First-principles data

When Ba3Si2As4 (space group C2/c) is calculated with r2SCAN, the net spin moment is 0.00 Bohr magnetons per atom.